Computed values

Zn5S2SeTe2 in Cm, -2% biaxial strain in the (001) plane | DFT-r2SCAN | energy relative to the unstrained cell 6.010 meV/atom | mean in-plane stress, positive in tension -2.083 GPa
Sn2Si7C in R3m, no. 160, ε_biax = +1.5% in the (0001) plane, all other strains zero | GFN1-xTB (tight binding) | energy relative to the unstrained cell 5.604 meV/atom | mean in-plane stress, positive in tension 2.788 GPa
NbAs in I41md, no. 109, (110)-plane biaxial strain: -1% | vdW-DF3-opt2 | energy relative to the unstrained cell 4.651 meV/atom | mean in-plane stress, positive in tension -4.028 GPa
SrLa2S2F4 in I4/mmm, -1% biaxial strain in the (001) plane | r2SCAN+rVV10 | energy relative to the unstrained cell 1.787 meV/atom | mean in-plane stress, positive in tension -1.623 GPa
periclase (MgO), uniaxial [111] strain of +2.25%, laterally clamped | rSCAN | energy relative to the unstrained cell 5.220 meV/atom | uniaxial stress, positive in tension 8.197 GPa
2H-ScCuO2, [0001] axis strained uniaxially by -2% | DFT-r2SCAN | energy relative to the unstrained cell 5.105 meV/atom | uniaxial stress, positive in tension -6.359 GPa
SrNbNO2 in P4mm, no. 99, under +4.5% shear between [100] and [001] | DFT-r2SCAN | energy relative to the unstrained cell 6.206 meV/atom | shear stress 3.146 GPa
BaAlGaB2O7 in R3, +1.2% uniaxial strain along [11-20] | PET-OMat-S (machine-learned potential) | energy relative to the unstrained cell 0.882 meV/atom | uniaxial stress, positive in tension 1.390 GPa
HgTe in P42/mnm, +0.5% biaxial strain in the (001) plane | DFT (LDA) | energy relative to the unstrained cell 0.207 meV/atom | mean in-plane stress, positive in tension 0.205 GPa
In3Al2P2Sb3 in R3m, no. 160, [1-100] axis strained uniaxially by -1.5% | DFT-PBEsol | energy relative to the unstrained cell 1.308 meV/atom | uniaxial stress, positive in tension -0.999 GPa
alpha-SnS in Pnma, no. 62, (010)-plane biaxial strain: -1.2% | DFT-PBEsol (remark: doubtful: it relaxed to a cell whose proportions differ from the given one's by over 8%) | energy relative to the unstrained cell 1.679 meV/atom | mean in-plane stress, positive in tension -0.841 GPa
GaBP2 in R3m, no. 160, (0001)-plane biaxial strain: +3% | PET-OMAD-S+D3(BJ) (machine-learned potential) | energy relative to the unstrained cell 19.02 meV/atom | mean in-plane stress, positive in tension 6.287 GPa
Tl2HSBr in P21/m, no. 11, [100] axis strained uniaxially by -1% | DFT-PBEsol | energy relative to the unstrained cell 0.131 meV/atom | uniaxial stress, positive in tension -0.173 GPa
In2SnS in I-42d, no. 122, ε_biax = +1.5% in the (001) plane, all other strains zero | DFT-HSE06 | energy relative to the unstrained cell 4.627 meV/atom | mean in-plane stress, positive in tension 1.449 GPa
Pb2SnS2Te in P-3m1, no. 164, [0001] axis strained uniaxially by +1.2% | PET-OMAD-S (machine-learned potential) | energy relative to the unstrained cell 0.479 meV/atom | uniaxial stress, positive in tension 0.484 GPa
Mg2Zn3Te5 in I-4m2, no. 119, [110] axis strained uniaxially by +0.75% | DFT-r2SCAN | energy relative to the unstrained cell 0.181 meV/atom | uniaxial stress, positive in tension 0.254 GPa
hexagonal close-packed Ti, under +3.6% shear between [0001] and [11-20] | GFN1-xTB (tight binding) | energy relative to the unstrained cell 3.410 meV/atom | shear stress 1.657 GPa
alpha-cristobalite GeO2, (100)-plane biaxial strain: -1.5% | DFT-PBEsol | energy relative to the unstrained cell 1.039 meV/atom | mean in-plane stress, positive in tension -0.761 GPa
CdIn2SnO6 in R3, +1.5% uniaxial strain along [1-100] | SevenNet-0 (machine-learned potential) | energy relative to the unstrained cell 1.318 meV/atom | uniaxial stress, positive in tension 2.095 GPa
SrCaYAgSe4 in P2/m, no. 10, (001)-plane biaxial strain: +1.6% | MACE-MPA-0 (machine-learned potential) | energy relative to the unstrained cell 3.537 meV/atom | mean in-plane stress, positive in tension 1.306 GPa
Mg2ZnO3 in Immm, no. 71, under +1.2% shear between [010] and [100] | PET-MAD-S 1.6 (machine-learned potential) | energy relative to the unstrained cell 0.568 meV/atom | shear stress 1.591 GPa
Al3As2Sb in P3m1, no. 156, ε_biax = +2% in the (0001) plane, all other strains zero | PBEsol+D3 | energy relative to the unstrained cell 9.843 meV/atom | mean in-plane stress, positive in tension 2.946 GPa
Mg3ZnO4 in Cmmm, no. 65, (001)-plane biaxial strain: +3.6% | MS1 | energy relative to the unstrained cell 26.76 meV/atom | mean in-plane stress, positive in tension 11.88 GPa
rutile SnO2 in P42/mnm, no. 136, (110)-plane biaxial strain: +1.2% | PBEsol+D3 | energy relative to the unstrained cell 5.476 meV/atom | mean in-plane stress, positive in tension 5.944 GPa